DFT results

Formula  Symmetry  Case  Method  Remark  Result
CsBeAs  C2/m  -  GW (G0W0 from PBE)  -  theoretical lowest direct band-gap energy E_dir 2.590 eV
tetragonal Mg₃Zn₂In intermetallic  P4/mmm, #123  -  GGA-PBEsol  -  ΔEf -0.07 eV/atom
monoclinic Ag₂Au₂SnPbO₄  C2, #5  (001) biaxial strain, ε = -0.5%  DD-r²SCANH  -  theoretical lowest direct band-gap energy E_dir 1.965 eV
tetragonal Sc₃Pt₂Zn intermetallic  P4/mmm, #123  -  MS1  -  theoretical energy gap 0.00 eV
CaC2-type YC₂  -  (001) plane strained biaxially by +2%, remaining dimensions unchanged  WC+SOC  -  near-Fermi-level density of states (DOS, window half-width ≈ 0.2 eV) 0.267 states/eV per atom; average Fermi velocity 9.060 10⁵ m/s
orthorhombic TaHfMo₂P₄ (tantalum hafnium molybdenum phosphide)  Amm2, #38  -  r2SCAN meta-GGA  -  ρ_calc 8.988 g/cc; ⟨dNN⟩ 2.482 Å; unit-cell parameter a 3.299 Å; b lattice parameter 6.554 Å; cell length c 11.54 Å; avg. NN distance at the Hf site (6 neighbors) 2.578 Å
rhombohedral CoSnF₆ (cobalt tin fluoride)  R3̄, #148  -  SCAN+rVV10  -  total magnetic moment per atom 0.38 μ_B/atom
Ga6N2P2BiSb  P1  -  r2SCAN meta-GGA  -  near-Fermi-level density of states (DOS, window half-width ≈ 0.4 eV) 0.129 states/eV per atom; highest Γ-point phonon frequency of the simulation cell 578.1 cm⁻¹; excess enthalpy over a mechanical mixture of Cm Ga₃NPSb and Cm Ga₃NPBi 2.685 meV per atom
trigonal ordered Ga₀.₅Al₁.₅NAs  P3m1, #156  -  RPA@r²SCAN  -  ΔEf -0.49 eV/atom
hexagonal AuZn₅ intermetallic  P6̄2m, #189  at 7.5 gigapascals  GGA-PBEsol  without LO-TO splitting  ω_max(Γ) 234 cm⁻¹
trigonal In₂AlN₃ (indium aluminum nitride)  P3m1, #156  at 5 gigapascals  B1WC  -  theoretical lowest direct band-gap energy E_dir 1.510 eV
orthorhombic Ba₂AgMg intermetallic  Amm2, #38  -  HSE06 hybrid DFT  -  transverse sound velocity vt of the polycrystalline aggregate 1.312 km s⁻¹; θD^el 125.8 K
cubic Ca₂HgPb intermetallic  Fm3̄m, #225  -  r2SCAN meta-GGA  -  V/N 28.4 A^3/atom
orthorhombic Ge₃HfO₈  Cmmm, #65  -  r2SCAN meta-GGA  -  theoretical lowest direct band-gap energy E_dir 2.670 eV
tetragonal LaYV₂O₈ (lanthanum yttrium vanadium oxide)  I4̄, #82  (100) biaxial strain, ε = -3%  HISS  -  theoretical lowest direct band-gap energy E_dir 5.130 eV
cubic TiWNiAl intermetallic  F4̄3m, #216  -  r2SCAN meta-GGA  doubtful  total EPC strength λ 1.260; conduction-electron mean free path at 300 K 1.015 nm
orthorhombic CuIrSnS₄ (copper iridium tin sulfide)  Imma, #74  -  optB88-vdW  -  directionally averaged hole effective mass (harmonic mean) 0.663 m0
triclinic CH₂N₄  P1, #1  -  vdW-DF3-opt1  -  lowest zone-centre optic mode frequency (negative when imaginary) 139.5 cm⁻¹
tetragonal Cu₆S₂Se  I4/mmm, #139  -  HSE06 hybrid DFT  -  V/N 15.2 A^3/atom
monoclinic Li₂BiSbTe₄  P2/m, #10  -  GGA-PBEsol  doubtful: two programs disagree under PBEsol  lowest zone-centre optic mode frequency (negative when imaginary) 35.58 cm⁻¹
H6S2IBr  R3m  -  rev-vdW-DF2  doubtful  electron effective mass m* 0.61 m0
TiNbCu4Al2  Pmm2  -  SevenNet-l3i5 (machine-learned potential)  -  ΔEf -0.16 eV/atom
La2AgAl7  P4mm  -  r2SCAN meta-GGA  -  ΔEf -0.44 eV/atom
hexagonal La₂ZnNiSb₂ (lanthanum zinc nickel antimonide)  P6̄m2, #187  -  PET-OMat-S (machine-learned potential)  -  V/N 24.9 A^3/atom